First-principles data

compound  case  functional  remark  result
MoOCp adsorbed on Mo(321)  -  optB88-vdW//rev-vdW-DF2  the same calculation in rev-vdW-DF2 missed its lab check  formation energy (against Mo(s), CH4(g), H2O(g) and H2(g)) 2.04 eV
CH₂CHCHC on W(110)  -  RPBE//rev-vdW-DF2  the same calculation in rev-vdW-DF2 missed its lab check  formation energy (against CH4(g) and H2(g)) 3.75 eV
SiI₂OCH₃ adsorbed on the Si-terminated TaSi₂(101̄2) surface  -  optB88-vdW//rev-vdW-DF2  the same calculation in rev-vdW-DF2 missed its lab check  formation energy (against CH4(g), H2O(g), SiH4(g), HI(g) and H2(g)) -2.68 eV
atomic Al adsorbed on Al-terminated Al3Ti(110)  -  optB88-vdW//rev-vdW-DF2  the same calculation in rev-vdW-DF2 missed its lab check  formation energy (against Al(s)) 0.00 eV
amorphous indium zinc oxide (In:Zn = 5:1 in atomic ratio) with interstitial oxygen  at a site where it rests at charge 0 as a peroxide ion, with O bonded to Zn at 2.05 Å, In at 2.30 Å, In at 2.37 Å, and O bonded to In at 2.12 Å, In at 2.23 Å, In at 2.39 Å, Fermi level at the conduction band minimum, against ½O2  HSE06 (relaxed in HSE06)  a learned potential made the glass; not checked against measurements, and a related check on crystals missed; one site in one model; includes a lasting rearrangement of the glass  formation energy (charge -1) 0.22 eV
CH3C(CH)CHC(C)CH2 adsorbed on Ru(10-15)  -  RPBE//rev-vdW-DF2  the same calculation in rev-vdW-DF2 missed its lab check  formation energy (against CH4(g) and H2(g)) 7.19 eV
CHCHC(O)CHCCHC adsorbed on Ni(111)  -  optB88-vdW//rev-vdW-DF2  the same calculation in rev-vdW-DF2 missed its lab check  formation energy (against CH4(g), H2O(g) and H2(g)) 8.51 eV
near-interface N vacancy in Si₂N₂O/Si(001)  2.6 Å from interface 2 on the amorphous Si₂N₂O side, bonded to 3 Si atoms, EF at the valence-band top of Si, relative to molecular N₂  HISS  one site in one model; the defect moves or rebonds away from this site; not checked against measurements  formation energy (charge +1) 2.74 eV
Rh(cyclo[CCHCHCHCH])(cod) adsorbed on Rh(211)  cod: 1,5-cyclooctadiene  RPBE//rev-vdW-DF2  the same calculation in rev-vdW-DF2 missed its lab check  formation energy (against Rh(s), CH4(g) and H2(g)) 14.98 eV
amorphous gallium zinc oxide (Ga:Zn = 1:2 in atomic ratio) with interstitial fluorine  fluoride bridging three Zn atoms when the charge is -1, Zn–F bonds 2.04 Å, 2.11 Å and 2.15 Å long, EF at the conduction band bottom, F chemical potential taken from ½F₂  DD-PBE0  a learned potential made the glass; not checked against measurements; one site in one model  formation energy (charge -1) -4.14 eV
SiFI₂(ads) on NiSi(111) with Ni/Si termination  -  RPBE//rev-vdW-DF2  the same calculation in rev-vdW-DF2 missed its lab check  formation energy (against HF(g), SiH4(g), HI(g) and H2(g)) -2.76 eV
self-trapped holes (a peroxide at charge +2) in amorphous In-Zn oxide (In:Zn = 1:2)  on atoms within a few Å of an O site at the top of the valence band, originally bonded to Zn at 1.91 Å, Zn at 2.00 Å, In at 2.11 Å, Zn at 2.40 Å, Fermi level at the conduction band minimum, against the perfect film  HISS  a learned potential made the glass; not checked against measurements, and a related check on crystals missed; one site in one model  formation energy (charge +2) 3.44 eV
Ir(CH₂CHCH₂)(CO)₂(ads) on IrAl(110) with Al/Ir termination  -  r2SCAN+rVV10//rev-vdW-DF2  the same calculation in rev-vdW-DF2 missed its lab check  formation energy (against Ir(s), CH4(g), H2O(g) and H2(g)) 5.17 eV
Al(C₂H₅)₂(ads) on Al₃Sc(111) with Al/Sc termination  -  RPBE//rev-vdW-DF2  the same calculation in rev-vdW-DF2 missed its lab check  formation energy (against Al(s), CH4(g) and H2(g)) 2.85 eV
H interstitial at the SiO₂/Si₀.₇₅Ge₀.₂₅(110) interface (Si₀.₇₅Ge₀.₂₅ strained to Si)  0.1 Å into the Si0.75Ge0.25 from interface 2, bonded to 2 Si at charge +1, bonded to 1 Si at charge -1, Fermi level at the VBM of Si0.75Ge0.25, against H2 molecules  HSE06  one site in one model; not checked against measurements  formation energy (charge 0) 1.47 eV; formation energy (charge -1) 1.72 eV
Mo((CH3)3CN)2(N(CH3)2)(NH2) adsorbed on Mo/N-terminated β-Mo2N(001)  -  RPBE//rev-vdW-DF2  the same calculation in rev-vdW-DF2 missed its lab check  formation energy (against Mo(s), CH4(g), NH3(g) and H2(g)) 8.46 eV
STHs (O-O peroxide defect, q = +2) in a-In-Ga-O (In/Ga = 3/1)  within a few Å of an O site at the valence band maximum, originally coordinated to three In atoms at 2.01, 2.09 and 2.11 Å, Fermi level at the CBM, referenced to the defect-free film  DD-PBE0  a learned potential made the glass; not checked against measurements, and a related check on crystals missed; one site in one model  formation energy (charge +2) 2.95 eV
an O vacancy near the interface of amorphous Al2O3 on amorphous In3GaZn2O8  1.1 Å into the amorphous In3GaZn2O8 from interface 1, at a site bonded to 1 Ga + 1 In + 1 Zn, Fermi level at the VBM of amorphous In3GaZn2O8, against O2 molecules  HISS  one site in one model; a lower structure may be missing; not checked against measurements  formation energy (charge +2) -3.27 eV
F interstitial in amorphous In-Ga-Zn-O (In:Ga:Zn = 4:1:1)  fluoride site at q = -1, F–In bond lengths 2.13 and 2.17 Å, Fermi level at the CBM, referenced to ½F₂  DD-PBE0  a learned potential made the glass; not checked against measurements; one site in one model; includes a lasting rearrangement of the glass  formation energy (charge -1) -3.34 eV
F_O defect in a-In-Ga-Zn-O with a cation ratio of In:Ga:Zn = 1:4:1  averaged over sites, EF = CBM, ½F₂ and ½O₂ references  HSE06  a learned potential made the glass; not checked against measurements; some of its traps are shallow in r2SCAN, and may ionise in a larger cell  formation energy (charge -1) 0.51 eV
near-interfacial V_O in an amorphous Al₂O₃/InGaZnO₄ bilayer, both layers amorphous  3.2 Å from interface 1 in a-Al₂O₃, coordinated by 4 Al, EF at the a-InGaZnO₄ VBM, chemical potential referenced to O₂ molecules  HSE06  one site in one model; the defect moves or rebonds away from this site; a lower structure may be missing; not checked against measurements  formation energy (charge +2) -1.06 eV
an O vacancy near the interface of SiO2 on the polar faces of 4H-SiC  2.5 Å into the amorphous SiO2 from interface 2, the C face, (000-1), of 4H-SiC against SiO2, at a site bonded to 2 Si, Fermi level at the VBM of 4H-SiC, against O2 molecules  HSE06  one site in one model; not checked against measurements  formation energy (charge +2) 5.02 eV; formation energy (charge +1) 5.95 eV; formation energy (charge 0) 5.88 eV; formation energy (charge -1) 9.56 eV; formation energy (charge -2) 13.66 eV
F interstitial in amorphous In-Ga-Zn-O (In:Ga:Zn = 1:2:1)  fluoride site at q = -1, F–Ga bond lengths 1.89 and 2.21 Å, Fermi level at the CBM, referenced to ½F₂  DD-PBE0  a learned potential made the glass; not checked against measurements; one site in one model  formation energy (charge -1) -3.96 eV
Ta(NH₃)(ads) on nitrogen-terminated ε-TaN(101̄1)  -  r2SCAN+rVV10//rev-vdW-DF2  the same calculation in rev-vdW-DF2 missed its lab check  formation energy (against Ta(s) and NH3(g)) -0.05 eV